At the r2SCAN+U level, monoclinic nickel(II) pyrovanadate in P2₁/c, No. 14 shows a shear modulus of 58.5 GPa, a Young's modulus of 150 GPa, a Poisson ratio of 0.28, a density of 4.40 g/cm³, a hydrostatic bulk modulus of 115 GPa and a universal anisotropy index of 0.09.
At the r²SCAN level, BaNi2Ga in P63/mmc shows an energy of formation of -0.31 eV/atom.
According to r2SCAN+U, tetragonal Cs₂TlVOF₅ in I4mm, No. 107 has a mean Bader basin volume (Cs) of 34.3 Å³, a mean Bader basin volume (Tl) of 26.6 Å³, a mean Bader basin volume (V) of 6.9 Å³, a mean Bader basin volume (O) of 16.3 Å³ and a mean Bader basin volume (F) of 15.0 Å³.
According to r²SCAN, orthorhombic LaNi₂GaN in Cmcm, No. 63 has a unscreened plasma energy of free electrons of 3.04 eV, a least unscreened plasma energy over polarisations of 2.70 eV, a lowest plasmon of 14.17 eV, a plasmonic quality −ε1/ε2 at 633 nm of 0.26, a sunlight absorbed by an opaque piece of 45 % and a daylight through a 10 nm film of 31 %.
At the HSE level, Ca3Al2N4 in Pnna shows a calculated band gap of 3.63 eV.
According to r²SCAN, Au2ZrSn in I4/mmm has a unscreened plasma energy of free electrons of 5.71 eV, a least unscreened plasma energy over polarisations of 5.33 eV, a lowest plasmon of 12.48 eV, a sunlight absorbed by an opaque piece of 39 %, a daylight through a 10 nm film of 17 % and a width of hyperbolic range of 0.00 eV.
At the r2SCAN+rVV10 level, monoclinic YAuSnTe₃ in P2₁/m, No. 11 shows an electron mass (at 7° from a) of 0.65 m_e and an electron mass (across that direction) of 0.44 m_e.
At the r2SCAN+U level, rhombohedral Sr₃NiRhO₆ in R3̄c, No. 167 shows an elastic constant (C11) of 203 GPa, an elastic constant (C12) of 84.5 GPa, an elastic constant (C13) of 64.2 GPa, an elastic constant (C33) of 250 GPa, an elastic constant (C44) of 46.2 GPa and an elastic constant (C14) of 0.3 GPa.